First-principles data

With RPBE on r2SCAN geometries, we obtain for In migration by the vacancy mechanism in RhAl (space group Pm-3m) (on Al's site, paired with a vacancy of Al, rich limits set by the pure elements or spontaneous vacancies, ignoring other compounds) (remark: the same calculation in r2SCAN missed its lab check; diffusion in real samples may be far faster) an Ea for diffusion, equilibrium cv, Rh-rich of 1.77 eV and an Ea for diffusion, equilibrium cv, Al-rich of 3.35 eV.
Calculations on Be diffusion by exchange with a vacancy in titanium (space group #194) (on Ti's site, paired with a vacancy of Ti) with optB86b-vdW on r2SCAN geometries (remark: the same calculation in r2SCAN missed its lab check on differences between solutes) yield an activation energy for diffusion including vacancy formation, thermal equilibrium vacancies of 3.11 eV and an extrinsic diffusion activation energy (fixed vacancy concentration) of 0.93 eV.
With DFT (r2SCAN), we obtain for Ca diffusion by exchange with a vacancy in RuTi intermetallic (space group #221) (starting from Ca on Ru's site and a vacancy of Ru, whose lowest pair has Ca moved to Ti's site, rich limits set by the pure elements or spontaneous vacancies, ignoring other compounds) (remark: this method missed its lab check; a structure wasn't relaxed in its final electronic state; may not be converged with the cell's size; an upper bound; diffusion in real samples may be far faster) an Ea for diffusion, equilibrium cv, Ru-rich of 6.81 eV and an Ea for diffusion, equilibrium cv, Ti-rich of 5.12 eV.
With optB86b-vdW on r2SCAN geometries, we obtain for Ir migration by the vacancy mechanism in ZrN (space group Fm-3m) (on Zr's site, paired with a vacancy of Zr, rich limits set by the pure elements or spontaneous vacancies, ignoring other compounds) (remark: the same calculation in r2SCAN missed its lab check; diffusion in real samples may be far faster) an Ea for diffusion, equilibrium cv, Zr-rich of 5.32 eV and an Ea for diffusion, equilibrium cv, N-rich of 2.50 eV.
With PBEsol on r2SCAN geometries, we obtain for Ru migration by the vacancy mechanism in Ni2Si (space group Pnma) (on Ni's site, paired with a vacancy of Ni, axes b < a < c, rich limits set by the pure elements or spontaneous vacancies, ignoring other compounds) (remark: the same calculation in r2SCAN missed its lab check; diffusion in real samples may be far faster) an Ea for diffusion, equilibrium cv, Ni-rich of 2.64 eV and an Ea for diffusion, equilibrium cv, Si-rich of 1.70 eV.
Calculations on Os diffusion by exchange with a vacancy in hafnium nitride (space group #225) (on N's site, paired with a vacancy of N, rich limits set by the pure elements or spontaneous vacancies, ignoring other compounds) with DFT (r2SCAN) (remark: this method missed its lab check; diffusion in real samples may be far faster) yield an Ea for diffusion, equilibrium cv, Hf-rich of 3.12 eV and an Ea for diffusion, equilibrium cv, N-rich of 4.00 eV.